Calculated properties

| Compound | Case | Theory | Remark | Result |
|---|---|---|---|---|
| amorphous InGaZnO4 of low density (4.75 g/cm³) | O atom (bonded to 1 In, 1 Ga and 1 Zn; 3.39 Å from the defect) at interstitial H (charge -1; as a hydroxyl; nearest metals Ga at 2.4 Å, Zn at 2.7 Å, In at 2.7 Å, In at 2.9 Å and Ga at 2.9 Å) | r2SCAN meta-GGA | such values missed their lab check; a learned potential made the glass; it may ionize in a larger cell; metals trap two of the electrons, and in HSE06 such forms are almost never as stable as charge +1 | C_Q(¹⁷O) 4.87 MHz; electric-field-gradient (EFG) asymmetry η 0.08 |
| amorphous oxide with a metal composition of In:Ga:Zn = 2:1:1 | O atom (bonded to 3 In and 1 Ga; 3.10 Å from the defect) at an O vacancy holding two H (charge +2; as one H on metal and a hydroxyl; the missing O was bonded to 3 In; nearest metals In at 1.9 Å, In at 2.1 Å, In at 2.3 Å, In at 3.1 Å and Ga at 3.3 Å) | LAK on r²SCAN geometries | such values missed their lab check; a learned potential made the glass | C_Q(¹⁷O) -1.42 MHz |
| amorphous In-Ga-Zn oxide (In:Ga:Zn = 5:1:3) | O atom (bonded to 3 In and 1 Zn; 3.21 Å from the defect) at an O vacancy holding two H (charge 0; as two H on metals; the missing O was bonded to 2 In and 1 Zn; nearest metals In at 2.1 Å, In at 2.1 Å, Zn at 2.2 Å, In at 3.2 Å and Zn at 3.2 Å) | LAK on r²SCAN geometries | such values missed their lab check; a learned potential made the glass | C_Q(¹⁷O) 3.07 MHz |
| amorphous oxide with a metal composition of In:Ga:Zn = 3:1:1 | O atom (of a hydroxyl; neighbours Ga at 2.04 Å (which has 5 O), In at 2.28 Å (5 O), In at 2.34 Å (6 O); H at 0.979 Å; 0.98 Å from the defect) at interstitial H (charge +1; as a hydroxyl; nearest metals Ga at 2.5 Å, Zn at 2.6 Å, In at 2.7 Å, In at 2.9 Å and In at 3.1 Å) | LAK on r²SCAN geometries | such values missed their lab check; a learned potential made the glass | C_Q(¹⁷O) -5.94 MHz; electric-field-gradient (EFG) asymmetry η 0.55 |
| amorphous oxide with a metal composition of In:Ga:Zn = 10:1:1 | O atom (bonded to 3 In and 1 Zn; 3.73 Å from the defect) at interstitial H (charge -1; as a hydroxyl; nearest metals Zn at 2.5 Å, In at 2.6 Å, In at 2.6 Å, In at 3.0 Å and In at 3.3 Å) | r2SCAN meta-GGA | such values missed their lab check; a learned potential made the glass; it may ionize in a larger cell; metals trap two of the electrons, and in HSE06 such forms are almost never as stable as charge +1 | C_Q(¹⁷O) -0.88 MHz; electric-field-gradient (EFG) asymmetry η 0.75 |
| amorphous oxide of In and Ga in the atomic ratio 3:1 | O atom (neighbours In at 2.09 Å (which has 6 O), In at 2.09 Å (6 O), In at 2.19 Å (6 O); 2.58 Å from the defect) at interstitial H (charge -1; as H on metal; nearest metals Ga at 1.5 Å, In at 2.3 Å, In at 2.5 Å, In at 3.3 Å and Ga at 3.4 Å) | r2SCAN meta-GGA | such values missed their lab check; a learned potential made the glass; usually not the lowest form at this charge; includes a lasting rearrangement of the glass | C_Q(¹⁷O) 3.79 MHz; electric-field-gradient (EFG) asymmetry η 0.17 |
| amorphous oxide with a metal composition of In:Ga:Zn = 4:2:3 | O atom (bonded to 1 In and 2 Ga; 3.44 Å from the defect) at interstitial H (charge -1; as a hydroxyl; nearest metals Zn at 2.5 Å, In at 2.7 Å, In at 2.7 Å, In at 2.9 Å and Ga at 3.1 Å) | HSE06 on r²SCAN geometries | such values missed their lab check; a learned potential made the glass; it may ionize in a larger cell; metals trap two of the electrons, and in HSE06 such forms are almost never as stable as charge +1 | C_Q(¹⁷O) 5.25 MHz |
| amorphous oxide with a metal composition of In:Ga:Zn = 3:1:2 | O atom (bonded to 1 Ga and 2 Zn at 1.84 to 2.02 Å), quenched structure 3, no defects | HSE06 on r²SCAN geometries | such values missed their lab check; a learned potential made the glass | C_Q(¹⁷O) -4.57 MHz |
| amorphous oxide of In and Zn in the atomic ratio 1:3 | O atom (bonded to 1 In and 3 Zn; 2.70 Å from the defect) at interstitial H (charge +1; as a hydroxyl; nearest metals Zn at 2.3 Å, In at 2.5 Å, Zn at 2.7 Å, Zn at 2.7 Å and Zn at 2.8 Å) | HSE06 on r²SCAN geometries | such values missed their lab check; a learned potential made the glass; includes a lasting rearrangement of the glass | C_Q(¹⁷O) -1.09 MHz |
| amorphous oxide with a metal composition of In:Ga:Zn = 2:1:2 | O atom (bonded to 3 In and 1 Zn; 3.91 Å from the defect) at interstitial H (charge +1; as a hydroxyl; nearest metals In at 2.5 Å, Ga at 2.7 Å, In at 2.7 Å, In at 2.9 Å and Ga at 2.9 Å) | r2SCAN meta-GGA | such values missed their lab check; a learned potential made the glass | C_Q(¹⁷O) 3.61 MHz; electric-field-gradient (EFG) asymmetry η 0.57 |
| amorphous oxide with a metal composition of In:Ga:Zn = 4:1:1 | O atom (bonded to 2 In and 1 Ga; to 2 In, 1 Ga and 1 Zn without the defect; 2.67 Å from the defect) at an O vacancy holding two H (charge 0; as two H on metals; the missing O was bonded to 2 In, 1 Ga and 1 Zn; nearest metals Ga at 2.0 Å, In at 2.4 Å, Zn at 2.4 Å, In at 2.5 Å and In at 3.2 Å) | r2SCAN meta-GGA | such values missed their lab check; a learned potential made the glass | C_Q(¹⁷O) 5.62 MHz; electric-field-gradient (EFG) asymmetry η 0.46 |
| amorphous-phase Ga2O3 | O atom (of a hydroxyl; neighbours Ga at 1.88 Å (which has 4 O), Ga at 1.99 Å (5 O); H at 0.983 Å; 0.98 Å from the defect) at interstitial H (charge +1; as a hydroxyl; nearest metals Ga at 2.4 Å, Ga at 2.5 Å, Ga at 2.7 Å, Ga at 3.1 Å and Ga at 3.3 Å) | HSE06 on r²SCAN geometries | such values missed their lab check; a learned potential made the glass; includes a lasting rearrangement of the glass; the sign means little, as η is near 1 | C_Q(¹⁷O) 6.34 MHz; electric-field-gradient (EFG) asymmetry η 0.83 |
| amorphous oxide of In and Ga in the atomic ratio 1:5 | O atom (bonded to 2 In and 1 Ga; to 2 In and 2 Ga without the defect; 2.93 Å from the defect) at an O vacancy (charge 0; the missing O was bonded to 4 Ga; nearest metals Ga at 1.3 Å, Ga at 1.6 Å, Ga at 2.3 Å, Ga at 2.3 Å and Ga at 3.4 Å) | r2SCAN meta-GGA | such values missed their lab check; a learned potential made the glass | C_Q(¹⁷O) 3.18 MHz; electric-field-gradient (EFG) asymmetry η 0.64 |
| amorphous oxide with a metal composition of In:Ga:Zn = 1:1:2 | O atom (bonded to 1 In, 1 Ga and 1 Zn at 1.81 to 2.05 Å), quenched structure 6, no defects | r2SCAN meta-GGA | such values missed their lab check; a learned potential made the glass | C_Q(¹⁷O) 4.68 MHz; electric-field-gradient (EFG) asymmetry η 0.51 |
| amorphous oxide of In and Zn in the atomic ratio 1:1 | O atom (bonded to 4 In and 1 Zn at 2.00 to 2.62 Å), quenched structure 3, no defects | r2SCAN meta-GGA | such values missed their lab check; a learned potential made the glass | C_Q(¹⁷O) 3.39 MHz; electric-field-gradient (EFG) asymmetry η 0.43 |
| amorphous oxide with a metal composition of In:Ga:Zn = 1:2:1 | O atom (neighbours Ga at 1.85 Å (which has 3 O), In at 2.10 Å (5 O), In at 2.22 Å (6 O); 2.73 Å from the defect) at an O vacancy holding one H (charge +1; as H on metal; the missing O was bonded to 1 In, 1 Ga and 1 Zn; nearest metals Ga at 1.7 Å, Zn at 1.9 Å, In at 2.9 Å, Zn at 3.5 Å and Ga at 3.5 Å) | HSE06 on r²SCAN geometries | such values missed their lab check; a learned potential made the glass; includes a lasting rearrangement of the glass | C_Q(¹⁷O) 4.07 MHz; electric-field-gradient (EFG) asymmetry η 0.57 |
| amorphous oxide with a metal composition of In:Ga:Zn = 1:3:2 | O atom (bonded to 1 In, 1 Ga and 1 Zn at 1.81 to 2.04 Å), quenched structure 1, no defects | LAK on r²SCAN geometries | such values missed their lab check; a learned potential made the glass | C_Q(¹⁷O) 4.09 MHz |
| amorphous oxide of In and Zn in the atomic ratio 1:2 | O atom (bonded to 2 In and 2 Zn at 1.98 to 2.49 Å), quenched structure 2, no defects | r2SCAN meta-GGA | such values missed their lab check; a learned potential made the glass | C_Q(¹⁷O) -2.47 MHz; electric-field-gradient (EFG) asymmetry η 0.41 |
| amorphous oxide of In and Ga in the atomic ratio 1:1 | O atom (bonded to 2 In and 1 Ga; 2.60 Å from the defect) at interstitial H (charge -1; as H on metal; nearest metals Ga at 1.7 Å, In at 2.0 Å, Ga at 2.7 Å, In at 3.3 Å and In at 3.3 Å) | r2SCAN meta-GGA | such values missed their lab check; a learned potential made the glass; usually not the lowest form at this charge | C_Q(¹⁷O) 4.76 MHz; electric-field-gradient (EFG) asymmetry η 0.27 |
| amorphous oxide with a metal composition of In:Ga:Zn = 2:2:1 | O atom (bonded to 1 In and 2 Ga; 2.03 Å from the defect) at interstitial H (charge -1; as a hydroxyl; nearest metals Ga at 2.3 Å, In at 2.7 Å, Ga at 2.9 Å, In at 2.9 Å and Ga at 2.9 Å) | HSE06 on r²SCAN geometries | such values missed their lab check; a learned potential made the glass; metals trap two of the electrons, and in HSE06 such forms are almost never as stable as charge +1 | C_Q(¹⁷O) -3.34 MHz |